Simulation summary

Compound & Symmetry & Method & Formation energy per atom [eV atom⁻¹] \\
\hline
hexagonal Al$_{3}$RuY$_{8}$ & P6$_{3}$mc, no. 186 & r2SCAN meta-GGA & -0.35 \\
cubic NpCrBa$_{2}$O$_{6}$ & Fm$\bar{3}$m, no. 225 & r²SCAN+U & -3.16 \\
hexagonal PdZr$_{6}$Te$_{2}$ & P$\bar{6}$2m, no. 189 & r2SCAN meta-GGA & -0.68 \\
C20H12F4N2 & P21/c & r²SCAN+rVV10 & -0.18 \\
Ti2CrIr & #123 & r2SCAN meta-GGA & -0.57 \\
orthorhombic CuPt$_{5}$Ni$_{6}$ & Immm, no. 71 & r2SCAN meta-GGA & -0.10 \\
ZrSn2 & Fddd & r2SCAN meta-GGA & -0.43 \\
orthorhombic Cu$_{3}$PdBa$_{2}$ & Fmmm, no. 69 & r2SCAN meta-GGA & -0.17 \\
tetragonal AlZnY$_{2}$ & P4/mmm, no. 123 & r2SCAN meta-GGA & -0.43 \\
Mg4Pt5Zn & P4/mmm & r2SCAN meta-GGA & -0.86 \\
orthorhombic RuMn$_{3}$N & Pmmm, no. 47 & r2SCAN meta-GGA & -0.30 \\
monoclinic SnBi$_{2}$Ag$_{3}$Te$_{6}$ & C2/m, no. 12 & r²SCAN+rVV10 & -0.19 \\